formula & system & functional & remark & log10 of the rate constant in s⁻¹ (200 °C) & log10 of the rate constant in s⁻¹ (300 °C) & log10 of the rate constant in s⁻¹ (400 °C) \\
\hline
oxygen ingress at the (100) face of tungsten & 1.2 O atoms/nm², from its most stable site on the surface to that up to 2.15 Å deep & rev-vdW-DF2 + harmonic transition-state theory & this method missed its lab check & -37.2 & -28.5 & -22.4 \\
C diffusion into the Ni/Si-terminated NiSi(010) surface & axes b < a < c, 1.7 C atoms/nm², from its most stable site on the surface to that up to 2.15 Å deep & r²SCAN+rVV10 + harmonic transition-state theory on rescaled rev-vdW-DF2 geometries and vibrations & not checked against measurements; the saddle leads to a state with a displaced host atom & -2.4 & 0.3 & 2.2 \\